{"formula": "orthorhombic Li2HfSe2S", "sg": "Immm", "xc": "HSE", "calculated band gap [eV]": 1.60}